Computed values

PdGaAl (I4mm), (100) surface, 8.3 Å film by HISS -> work function 4.76 eV
intermetallic RuRhZnSn (110) (F-43m), 4.4 Å film by SOGGA -> work function 4.70 eV
intermetallic PdAg3 (100) (Pmmn), 4.7 Å film by r²SCAN+SOC -> work function 4.72 eV
Y4SiGeS2 (I-4m2), (100) surface, 8.5 Å film by SG4 -> work function 3.54 eV
niobium ruthenium phosphide (NbRuP) (Pnma), (001) facet, 14.3 Å film by r²SCAN+D3(BJ)-ATM -> work function 3.97 eV
yttrium scandium germanide (YScGe2) (Pmc21), (110) facet, 9.4 Å film by SOGGA -> work function 3.05 eV
intermetallic RhPt3 (111) (Pm-3m), 6.7 Å film by v2-sregTM -> work function 5.61 eV
intermetallic Ca6Pt5Ag, (010) surface slab, about 7 Å thick ({110} on the underlying cubic axes) by MVS (remark: doubtful) -> work function 3.00 eV
intermetallic Mo3Ru2Ni (11-20) (P-6m2), 5.4 Å film by r²SCAN+rVV10 -> work function 4.40 eV
magnesium iridium gallium germanide (Mg3IrGa3Ge2) (P-62m), (10-10) facet, 17.7 Å film by r²SCAN+rVV10 -> work function 4.04 eV
intermetallic PdNi (11-20) (P3m1), 7.9 Å film by HSE06 -> work function 4.36 eV
intermetallic Cu3Sn, (001) surface slab, about 10 Å thick, with Ti for the outermost Sn by HSE06 -> work function 3.73 eV
Nb8Ir (I4/mmm), (100) surface, 14.5 Å film by MS1 -> work function 3.63 eV
intermetallic Nb3Al8 (100) (C2/m), 13.8 Å film by r2SCAN -> work function 3.98 eV
intermetallic Au2Ag3Zn6 (100) (C2/m), 12.5 Å film by HSE06 (remark: doubtful: the k-mesh, or the interpolation on it, may be too coarse) -> work function 4.37 eV
intermetallic Ta3W2Mo (100) (P2/m), 5.6 Å film by optB88-vdW -> work function 4.13 eV